Calculated properties

[DFT-r2SCAN] non-crystalline InGaZnO₄, H atom (neighbours Ga at 1.56 Å (which has 4 O); nearest O at 2.82 and 2.83 Å) at an O vacancy holding one H (charge 0; as H on metal; the missing O was bonded to 2 Ga and 1 Zn; nearest metals Ga at 1.9 Å, Zn at 2.5 Å, Ga at 2.9 Å, Ga at 3.0 Å and In at 3.6 Å) (remark: a learned potential made the glass; this form is never the stable one in HSE06): net s spin on the atom (in its PAW sphere) = 0.001 electrons
[rev-vdW-DF2 on r²SCAN+rVV10 geometries] glassy SiO₂, one He atom, lowest-energy solute site in one amorphous cell, centred 3.05 Å from the nearest atom of the solute-free host, minimum solute–host separation r(He–O) = 3.06 Å (remark: not checked against measurements; a learned potential made the glass): solution energy (from the free gas, negative if bound) = -0.05 eV